Calculated properties

| Compound | System | Method | Remark | Result |
|---|---|---|---|---|
| gaseous AlMe2(NSi2H6) | name: (disilylamido)dimethylaluminium | binary-encounter-Bethe (BEB) theory on Hartree-Fock orbitals with an ωB97M-V threshold | this method missed its lab check | maximum total EI cross section 18.6 Å² |
| gaseous PEt3 | name: triethylphosphine | binary-encounter-Bethe (BEB) theory on G0W0 levels//ωB97X-D3(BJ) | this method missed its lab check | maximum total EI cross section 22.5 Å² |
| gaseous AlCl2(NEt2) | name: dichloro(diethylamido)aluminium | binary-encounter-Bethe (BEB) theory on Hartree-Fock orbitals with an ωB97M-V threshold | this method missed its lab check | maximum total EI cross section 21.0 Å² |
| gaseous AsOI2 | name: diiodooxoarsenic | binary-encounter-Bethe (BEB) theory on Hartree-Fock orbitals with an ωB97M-V threshold | this method missed its lab check | maximum total EI cross section 14.1 Å² |
| gaseous PbI3 | name: lead triiodide | binary-encounter-Bethe (BEB) theory on G0W0 levels//ωB97X-D3(BJ) | this method missed its lab check; too low, as an outer core shell is left out | maximum total EI cross section 21.6 Å² |
| gaseous SbOCl2 | name: dichlorooxoantimony | binary-encounter-Bethe (BEB) theory on G0W0 levels//ωB97X-D3(BJ) | this method missed its lab check | maximum total EI cross section 12.2 Å² |
| gaseous MgClI | name: chloroiodomagnesium | binary-encounter-Bethe (BEB) theory on G0W0 levels//ωB97X-D3(BJ) | this method missed its lab check | maximum total EI cross section 11.7 Å² |
| gaseous MoO2Cl2(NMe3) | name: dichlorodioxo(trimethylamine)molybdenum | binary-encounter-Bethe (BEB) theory on G0W0 levels//ωB97X-D3(BJ) | not checked against measurements | maximum total EI cross section 25.3 Å²; electron ionization (EI) cross-section peak energy 78 eV |
| gaseous Sc(NMe2)3 | name: tris(dimethylamido)scandium | binary-encounter-Bethe (BEB) theory on G0W0 levels//ωB97X-D3(BJ) | not checked against measurements | maximum total EI cross section 31.1 Å²; electron ionization (EI) cross-section peak energy 72 eV |
| gaseous Te(NH2)(OtBu) | name: amido(tert-butoxo)tellurium | binary-encounter-Bethe (BEB) theory on Hartree-Fock orbitals with an ωB97M-V threshold | this method missed its lab check | maximum total EI cross section 19.0 Å² |
| gaseous Ir(OAc)3 | name: tris(acetato)iridium | binary-encounter-Bethe (BEB) theory on G0W0 levels//ωB97X-D3(BJ) | not checked against measurements | maximum total EI cross section 30.9 Å²; electron ionization (EI) cross-section peak energy 84 eV |
| gaseous SbI2 | name: antimony diiodide | binary-encounter-Bethe (BEB) theory on G0W0 levels//ωB97X-D3(BJ) | this method missed its lab check | maximum total EI cross section 16.6 Å² |
| gaseous ZnCpMe | name: (cyclopentadienyl)(methyl)zinc | binary-encounter-Bethe (BEB) theory on G0W0 levels//ωB97X-D3(BJ) | this method missed its lab check | maximum total EI cross section 18.0 Å² |
| gaseous Ga(acac)3 | name: tris(acetylacetonato)gallium | binary-encounter-Bethe (BEB) theory on G0W0 levels//ωB97X-D3(BJ) | this method missed its lab check | maximum total EI cross section 51.4 Å² |
| gaseous EtCpH | name: 1-ethylcyclopentadiene | binary-encounter-Bethe (BEB) theory on G0W0 levels//ωB97X-D3(BJ) | this method missed its lab check | maximum total EI cross section 18.4 Å² |
| gaseous CFCl2I | name: dichlorofluoroiodomethane | binary-encounter-Bethe (BEB) theory on G0W0 levels//ωB97X-D3(BJ) | this method missed its lab check | maximum total EI cross section 14.3 Å² |